Computed values

Q: What does r2SCAN+rVV10 give for AgInGeS4(105) surface in I-4?
A: The specific surface energy is 0.6 J m⁻².

Task: estimate the r²SCAN result for La2(CN2)3 in C2/m.
Answer: largest principal value of the r2SCAN BTE lattice thermal conductivity tensor at room temperature 7.67 W/(m K)

Task: estimate the r²SCAN result for cubic BaTiO3(211) surface (remark: may be polar).
Answer: specific surface energy 2.2 J m⁻²

Task: estimate the r²SCAN result for La10Sn4O3 in I4/mmm.
Answer: net magnetization 0.0 μ_B/atom

Q: What does r2SCAN+U give for O′3-type Na3Co2SbO6?
A: The shear modulus μ is 66 GPa and the Young's modulus is 166 GPa.

Task: estimate the Boltzmann equation in PET-MAD, on a structure that the potential relaxed and DFT didn't result for calcium mercury selenide (Ca4HgSe5) in R3m (temperature: 300).
Answer: relative coherence contribution to the lattice thermal conductivity at room temperature (BTE, machine-learned potential) 7.67 %, Γ_4ph/Γ_total of heat-carrying modes (300 K, BTE, ML potential) 19.0 %, MFP below which phonons contribute 50% of κ_lat at room temperature (ML potential, BTE) 10.4 nm, lattice thermal conductivity κ_a at room temperature (Boltzmann transport, ML potential) 2.07 W/(m K), BTE-calculated LTC along the b axis at room temperature using a machine-learning force field (MLFF) 2.07 W/(m K) and κ_ph ∥ c (300 K, BTE, ML potential) 0.68 W/(m K)

Task: estimate the HSE result for Ag2HgSnTeSe3 in Cm.
Answer: calculated energy gap 0.3 eV

Task: estimate the HSE result for cadmium titanium oxide (CdTi2O5) in Cmcm.
Answer: static ε_r 10

Q: What does BSE on r2SCAN give for praseodymium titanium oxide (Pr2TiO5) in Pnma?
A: The O K-edge linear dichroism is 3.20 Mb and the BSE core-exciton binding energy of the first O K-edge peak is 1.7 eV.

Task: estimate the PBE0 result for K2Cd2Si2O7 in C2221.
Answer: net magnetization 0.0 μ_B/atom

Q: What does r²SCAN give for double perovskite Ba2YIrO6?
A: The volume per atom is 15 Å³/atom.

Q: What does Boltzmann equation in r2SCAN+U give for terbium nickel manganese oxide (Tb2NiMnO6) in P21/c (remark: without scattering by spins)?
A: The ratio of maximum to minimum directional lattice thermal conductivity at room temperature from the Boltzmann transport equation with r2SCAN+U is 1.18, the lattice thermal conductivity along the least conductive direction at room temperature (BTE, r2SCAN+U) is 6.91 W/(m K), the Tr(κ_ph)/3 at room temperature from the phonon Boltzmann equation at the r2SCAN+U level is 7.39 W/(m K) and the mean phonon thermal conductivity κ_ph at room temperature and 50 nm grain size calculated using r2SCAN with a Hubbard U correction is 3.6 W/(m K).

Q: What does Boltzmann equation in r2SCAN+U, with Bi's mass set to 70 give for Bi2FeGaO6 in P1 (temperature: 300, mass of: Bi, mass: 70.0)?
A: The mean fractional linewidth ⟨Γ/ω⟩ at room temperature from the phonon BTE (r2SCAN+U, one element assigned a different mass) is 7.55 %, the fraction of κ_L due to wave-like tunneling at room temperature from the r2SCAN+U Boltzmann transport equation with one element's atomic mass altered is 28.28 %, the relative contribution of four-phonon processes to the scattering of heat-carrying modes at room temperature, from the r²SCAN+U Boltzmann transport equation with the atomic mass of one element modified is 22.3 % and the mean free path above which phonons carry half of the heat at room temperature (Boltzmann transport equation, r²SCAN+U, altered mass for one element) is 15.9 nm.

Q: What does r²SCAN give for the (110) surface of Cu6Ag in Immm?
A: The workfunction is 4.7 eV.

Q: What does r²SCAN give for Al11O15N in P1?
A: The largest principal value of the r2SCAN BTE lattice thermal conductivity tensor at room temperature is 30.18 W/(m K).

Task: estimate the r2SCAN's bands fitted to HSE06's (with spin-orbit coupling) result for In7AlAs8 in F-43m (temperature: 900, bands: hse06, doping: 19).
Answer: band gap (+) or band overlap (−) of the band structure used, in HSE06 with SOC 0.63 eV